Simulation summary

* dried a-SiO2 substrate with strained Si exposed at the surface and free OH at 1.4 groups/nm², reaction O-H* + HfCl4 → O-HfCl3* + HCl at a full inhibitor layer of aniline (bound by aniline → C6H6N* + H*; 1.4 per nm²), supercell area 1.45 nm², p_gas = 10 Pa: transition-state theory on rev-vdW-DF2//r²SCAN+rVV10 (remark: not checked against measurements; one patch of a glass that a learned potential made; the slab has a lower form; with estimated vibrations) log10 of the net rate per site in s⁻¹ at 150 °C, ignoring competing reactions 3.4, log10 of the net rate per site in s⁻¹ at 250 °C, ignoring competing reactions 2.6, log10 of the net rate per site in s⁻¹ at 350 °C, ignoring competing reactions 2.1